{"formula": "Si dangling-bond defect of the Si_2O≡Si type near the interface of Al2O3 on Si(001)", "case": "0.6 Å into the Si from interface 2, the lower (001) face of Si against Al2O3, total charge 0, reaction: Si• + HCl → Si-Cl + H", "xc": "RPBE", "remark": "one path at one site in one model; the released atom ends up bonded, not free; an end point may not be fully relaxed; the path dips below its start; not checked against measurements", "energy of the initial state with respect to the neutral dangling bond plus free HCl [eV]": 1.30}
{"formula": "SiO2/Si0.5Ge0.5(001) interface with the Si0.5Ge0.5 strained to Si", "case": "Si dangling bond (backed by two Si and one Ge, a model of the Pb1 centre) near the interface, 1.0 Å into the Si0.5Ge0.5 from interface 1, total charge 0, reaction: Si• + HCl → Si-Cl + H", "xc": "LC-ωPBE", "remark": "one path at one site in one model; not checked against measurements", "energy of the initial state with respect to the neutral dangling bond plus free HCl [eV]": 0.22, "energy of the reaction-path end point relative to the neutral dangling bond and HCl at infinite separation [eV]": 1.43, "reaction energy ΔEr with non-interacting reactants and non-interacting products [eV]": 1.40}